Simulation summary

Formula  Space group  Case  Functional  Result
cesium hexafluoromanganate(IV) (Cs2MnF6)  P-3m1  -1% equibiaxial strain in (0001)  B1WC  calculated energy band gap 4.98 eV
SnSi5N8  Pm  +4.5% shear strain between [010] and [001]  DFT-PBEsol  harmonic mean of the directional hole effective masses 1.251 m_e; optical transition energy (median) 8.786 eV; ΔE vs. the undeformed cell 5.820 meV per atom; tangential stress 3.649 GPa